NV2W [C2/m] was studied in r2SCAN+SOC, where its cell volume per atom equals 11.8 Å³/atom.